Calculations on GaSb (F-43m) with Cd on 1.56% of the Ga sites (2.7×10²⁰ cm⁻³) (periodic array of neutral dopants, at the undoped r2SCAN+rVV10 lattice, no spin-orbit coupling) with TASK on r²SCAN geometries (remark: the same calculation in HSE06 missed its lab check) yield a calculated doping-induced band gap change between the host-like band edges of -0.039 eV.

With TASK on r²SCAN geometries, we obtain for BAs (F-43m) with Zn on 3.12% of the B sites (1.1×10²¹ cm⁻³) (periodic array of neutral dopants, at the undoped r2SCAN lattice, no spin-orbit coupling) (remark: the same calculation in HSE06 missed its lab check) a calculated doping-induced band gap change between the host-like band edges of -0.167 eV.

Calculations on SiGe (space group F-43m) doped with 3.7×10²⁰ cm⁻³ O occupying 1.56% of the Si sublattice (ordered alloy, periodic array of neutral dopants, at the undoped r2SCAN lattice, site symmetry 3m, no spin-orbit coupling) with r2SCAN (remark: not checked against measurements; another form is close in energy, and other methods may prefer it; other states lie between the host-like edges) yield a calculated doping-induced band gap change between the host-like band edges of 0.111 eV.

Calculations on Lu-doped ZnO (P63mc, 1.39% of Zn sites substituted, 5.9×10²⁰ cm⁻³) (periodic array of neutral dopants, at the undoped r2SCAN lattice, no spin-orbit coupling) with TASK on r²SCAN geometries (remark: the same calculation in HSE06 missed its lab check) yield a calculated doping-induced band gap change between the host-like band edges of -0.003 eV.

With r2SCAN, we obtain for Sb-doped GaN (P63mc, 1.39% of N sites substituted, 6.1×10²⁰ cm⁻³) (periodic array of neutral dopants, at the undoped r2SCAN lattice, no spin-orbit coupling) (remark: the same calculation in HSE06 missed its lab check; other states lie between the host-like edges) a calculated doping-induced band gap change between the host-like band edges of 0.132 eV.

With HSE06 on r²SCAN geometries, we obtain for BP (space group F-43m) doped with 6.7×10²⁰ cm⁻³ C occupying 1.56% of the P sublattice (periodic array of neutral dopants, at the undoped r2SCAN lattice, no spin-orbit coupling) (remark: this method missed its lab check) a calculated doping-induced band gap change between the host-like band edges of -0.041 eV.

Calculations on bulk Ge (Fd-3m) containing Mg_Ge defects at a site fraction of 1.56% (6.8×10²⁰ cm⁻³) (periodic array of neutral dopants, at the undoped r2SCAN lattice, no spin-orbit coupling, conduction band edge taken at L) with TASK on r²SCAN geometries (remark: the same calculation in HSE06 missed its lab check; the band edge that is followed isn't the host's outermost in this method) yield a calculated doping-induced band gap change between the host-like band edges of -0.135 eV.

Calculations on F-43m AlSb with [Mg_Al] = 1.1×10²¹ cm⁻³ (6.25% of Al sites) (periodic array of neutral dopants, at the undoped r2SCAN+rVV10 lattice, no spin-orbit coupling) with LAK on r²SCAN geometries (remark: the same calculation in HSE06 missed its lab check) yield a calculated doping-induced band gap change between the host-like band edges of -0.022 eV.